DFT results

With SCAN, we obtain for Lu3O4I (P4/mmm) an E_f of -3.4 eV per atom.